Simulation summary

formula & symmetry & method & volume [Å³ per atom] \\
\hline
In$_{2}$Al$_{2}$GaP$_{4}$As & Imm2 & GGA-PBEsol & 22.7 \\